Simulation summary

| formula | space group | functional | remark | result |
|---|---|---|---|---|
| PrPaO4 | I4_1/amd | HSE | 4f levels left out | calculated band gap 4.38 eV |
| Cd5H2F12 | C2/m | HSE06+D3 | - | magnetic moment 0.00 μB/atom |
| Ni7Cu5 | P6_3 | r²SCAN | - | bulk modulus K 188 GPa |
| NaSi | C2/c | r²SCAN | - | magnetic moment 0.00 μB/atom |
| Cs2Pt2In | R-3m | r²SCAN+rVV10 | - | formation energy per atom -0.31 eV per atom |
| PdAl2 (110) surface | I4/mmm | r²SCAN | - | γ_surf 0.73 J/m^2 |
| Ba5PtTi24O54 | Pmm2 | r²SCAN | - | crystal density 4.62 g/cm3; energy relative to the most stable decomposition products 20 meV per atom; atomization energy per atom 6.63 eV per atom |
| K3Y4Te8 | C2/m | r²SCAN+rVV10 | - | magnetic moment 0.00 μB/atom |
| Ba3Ca2As2Te2 | R-3m | r²SCAN+rVV10 | - | crystal density 4.45 g/cm3; energy relative to the most stable decomposition products 2 meV per atom; atomization energy per atom 4.19 eV per atom |
| Mn2TiN3 | I4/mmm | r²SCAN | - | crystal density 5.89 g/cm3; energy relative to the most stable decomposition products 24 meV per atom; atomization energy per atom 5.27 eV per atom; DOS(EF) 0.41 per eV per atom |
| Ni3Pt3GeSi2 | P-62m | r²SCAN | - | shear modulus G 57 GPa; modulus of elasticity in tension 158 GPa |
| YSc5ZrC4Sb2HF | R3m | r²SCAN | - | bulk modulus K 119 GPa |
| Y3ThCu8 (021) surface | Pmm2 | r²SCAN | - | γ_surf 1.38 J/m^2 |
| K4ZnO3 (021) surface | Cc | r²SCAN | - | γ_surf 0.40 J/m^2 |
| LaNi4 | R-3m | r²SCAN | - | γ (most stable face and termination) 0.51 J/m^2; Φ (lowest-energy face, lowest-energy termination) 2.18 eV |
| Ni5Pt4 (211) surface | I4/mmm | r²SCAN | - | work function 4.77 eV |